Formula & Case & Theory & Remark & Result \\
\hline
O₂ adsorbed on Ru(0001) precovered with 1.3 hfac per nm² & 1.59 nm² cell, hfac: hexafluoroacetylacetonate & rev-vdW-DF2 & this method missed its lab check on clean surfaces; an adsorbed state may be short-lived; it may split as it lands & surface binding energy of the adsorbate, Eb (negative if bound) -2.22 eV \\
Ir(MeCp)(chd) adsorbed on Ir(211) precovered with 7.7 CO per nm² & 1.82 nm² cell, chd: 1,3-cyclohexadiene & optB88-vdW//rev-vdW-DF2 & the same calculation in rev-vdW-DF2 missed its lab check on clean surfaces; an adsorbate's ring lies on the surface, and has nearly left its metal & surface binding energy of the adsorbate, Eb (negative if bound) -1.60 eV \\
C6H8 (1,3-cyclohexadiene) adsorbed on Mo(110) precovered by 10.7 CO per nm² & 1.12 nm² cell, chd: 1,3-cyclohexadiene & rev-vdW-DF2 & this method missed its lab check on clean surfaces & surface binding energy of the adsorbate, Eb (negative if bound) -0.56 eV \\
AlH₂Cl on the mixed aluminum/ruthenium-terminated RuAl (110) surface & - & RPBE//rev-vdW-DF2 & the same calculation in rev-vdW-DF2 missed its lab check & surface binding energy of the adsorbate, Eb (negative if bound) -3.28 eV; energy of formation from Al(s), HCl(g) and H₂(g) -3.49 eV \\
WOCl3 adsorbed on Si-terminated tetragonal WSi2(112) precovered with 14.5 Si per nm² & 1.24 nm² cell & rev-vdW-DF2 & this method missed its lab check on clean surfaces; the surface itself rearranges; the layer rearranges into a lower form than its reference; the search may have missed a lower arrangement of the layer & surface binding energy of the adsorbate, Eb (negative if bound) -2.64 eV \\
Al(CH₃)₃ on acac-precovered Rh(211) (1.7 acac/nm²) & 1.78 nm² cell, acac: acetylacetonate & RPBE//rev-vdW-DF2 & the same calculation in rev-vdW-DF2 missed its lab check on clean surfaces; an adsorbed state may be short-lived; it may split as it lands & surface binding energy of the adsorbate, Eb (negative if bound) -0.94 eV \\